Simulation summary

formula, symmetry, case, theory, remark, result
WAlSe4, Cmmm, -, hybrid DFT (HSE06), -, density of states within about 0.2 eV of the Fermi level 0.467 states/eV per atom
AlPt2Zn2Ga2, R-3m, -, hybrid DFT (HSE06), -, density of states within about 0.2 eV of the Fermi level 0.250 states/eV per atom
YTaN2, R-3m, -, DFT (LDA), -, "density of states within about 0.2 eV of the Fermi level 0.340 states/eV per atom; mean Fermi velocity 6.280 10⁵ m/s; Drude plasma energy (mean over directions) 5.893 eV; Drude plasma energy (in the basal plane) 6.309 eV; Drude plasma energy (along c) 4.959 eV; resistivity times mean free path, ρλ (mean over directions) 10.36 10⁻¹⁶ Ω m²"
Mo2VZr2, R-3m, on the lattice of Ti2VMo2, HISS, -, density of states within about 0.2 eV of the Fermi level 0.737 states/eV per atom
In2BiSe, R-3m, on the lattice of In2BiTe, WC, -, density of states within about 0.2 eV of the Fermi level 0.469 states/eV per atom; mean Fermi velocity 7.915 10⁵ m/s
Zn2AgPt, Fm-3m, -, revTPSS, -, density of states within about 0.2 eV of the Fermi level 0.295 states/eV per atom; mean Fermi velocity 11.31 10⁵ m/s
SnZrYC, P63mc, -, TPSS, -, density of states within about 0.2 eV of the Fermi level 0.267 states/eV per atom
NbTa2CN2, Pm, +4.5% shear strain between [100] and [010], hybrid DFT (HSE06), -, density of states within about 0.2 eV of the Fermi level 0.169 states/eV per atom; energy relative to the unstrained cell 12.05 meV/atom; shear stress 7.327 GPa
InIr2Y2, Immm, "+3% biaxial strain in the (100) plane, other dimensions held", DFT (r2SCAN), -, "density of states within about 0.2 eV of the Fermi level 0.705 states/eV per atom; energy relative to the unstrained cell 28.85 meV/atom; mean in-plane stress, positive in tension 6.547 GPa"
InCuAg, I4mm, -, LDA (VWN), -, density of states within about 0.2 eV of the Fermi level 0.252 states/eV per atom; mean Fermi velocity 11.84 10⁵ m/s
Ir2GeSb, Pmc21, -, DFT (r2SCAN), -, density of states within about 0.2 eV of the Fermi level 0.149 states/eV per atom
NiSi, P213, on the lattice of NiGe, TPSS, "doubtful: the average over energy may be far from the value at the Fermi level itself, and can even change the other way", density of states within about 0.2 eV of the Fermi level 0.395 states/eV per atom
Ag3BiS2Te2, C2, -, DFT (LDA), -, density of states within about 0.2 eV of the Fermi level 0.605 states/eV per atom
MgPt5P, P4/mmm, -, DFT (PBEsol), -, density of states within about 0.2 eV of the Fermi level 0.429 states/eV per atom
RuMoGe, P-6m2, -, hybrid DFT (HSE06), -, density of states within about 0.2 eV of the Fermi level 0.247 states/eV per atom; mean Fermi velocity 6.704 10⁵ m/s; shear modulus (Hill average) 102.3 GPa; Young's modulus (Hill average) 272.1 GPa; elastic constant C11 461.1 GPa; elastic constant C12 291.9 GPa
Ta6CN2, P-31m, -, r2SCAN+SOC, -, density of states within about 0.2 eV of the Fermi level 0.307 states/eV per atom
NbTi3Sb2P2, P3m1, "+3% uniaxial strain along [0001], other dimensions held", WC, -, density of states within about 0.2 eV of the Fermi level 0.469 states/eV per atom
CuPt2Mo, P4/mmm, -, AM05, -, density of states within about 0.2 eV of the Fermi level 0.529 states/eV per atom; mean Fermi velocity 5.322 10⁵ m/s
CaFeCoP2, I-4m2, -, optB88-vdW+U, doubtful: it relaxed to a cell whose proportions differ from the given one's by over 8%, density of states within about 0.2 eV of the Fermi level 0.478 states/eV per atom
CrB-type YGe, -, -, DFT (PBEsol), -, density of states within about 0.2 eV of the Fermi level 0.491 states/eV per atom; mean Fermi velocity 4.634 10⁵ m/s
WTa2B4, Immm, -, r2SCAN+SOC, -, density of states within about 0.2 eV of the Fermi level 0.292 states/eV per atom
Pt2IrZn, Cmmm, on the lattice of Pt2NiZn, DFT (PBEsol), -, "density of states within about 0.2 eV of the Fermi level 0.643 states/eV per atom; mean Fermi velocity 5.602 10⁵ m/s; Drude plasma energy (mean over directions) 7.465 eV; resistivity times mean free path, ρλ (mean over directions) 6.412 10⁻¹⁶ Ω m²"
Zn2Al4Ca3, P-62m, -, r2SCAN+rVV10, doubtful, density of states within about 0.2 eV of the Fermi level 0.425 states/eV per atom
Al5IrRh4, P4/mmm, -, hybrid DFT (HSE06), -, density of states within about 0.2 eV of the Fermi level 0.158 states/eV per atom
InSc2LaN, P4/mmm, -, BEEF-vdW, -, density of states within about 0.2 eV of the Fermi level 0.589 states/eV per atom
cobalt cyanamide, P63/mmc, "-3% biaxial strain in the (0001) plane, other dimensions held", optB86b-vdW, -, "density of states within about 0.2 eV of the Fermi level 0.337 states/eV per atom; energy relative to the unstrained cell 17.70 meV/atom; mean in-plane stress, positive in tension -11.05 GPa"
Al2La6O, Fm-3m, +0.75% uniaxial strain along [110], HISS, -, "density of states within about 0.2 eV of the Fermi level 0.713 states/eV per atom; energy relative to the unstrained cell 0.346 meV/atom; uniaxial stress, positive in tension 0.508 GPa"
Co2RuNb, P4/mmm, +1.5% shear strain between [001] and [110], DFT (PBEsol), -, density of states within about 0.2 eV of the Fermi level 1.028 states/eV per atom; mean Fermi velocity 3.327 10⁵ m/s; energy relative to the unstrained cell 1.582 meV/atom; shear stress 2.736 GPa
Cd2Ti, P6/mmm, -, rSCAN, -, density of states within about 0.2 eV of the Fermi level 0.981 states/eV per atom; mean Fermi velocity 2.640 10⁵ m/s; spin polarisation near the Fermi level 52.82 %; largest spin moment on one atom 1.111 μB
Au3Ir, I4/mmm, -, WC, -, density of states within about 0.2 eV of the Fermi level 1.117 states/eV per atom; mean Fermi velocity 2.614 10⁵ m/s
IrB4, R-3m, -, DFT (r2SCAN), -, "density of states within about 0.2 eV of the Fermi level 0.297 states/eV per atom; Drude plasma energy (mean over directions) 4.480 eV; Drude plasma energy (in the basal plane) 4.471 eV; Drude plasma energy (along c) 4.499 eV; resistivity times mean free path, ρλ (mean over directions) 13.02 10⁻¹⁶ Ω m²; resistivity times mean free path, ρλ (in the basal plane) 12.95 10⁻¹⁶ Ω m²"
TiTaN2, Pmc21, -, hybrid DFT (HSE06), -, density of states within about 0.2 eV of the Fermi level 0.277 states/eV per atom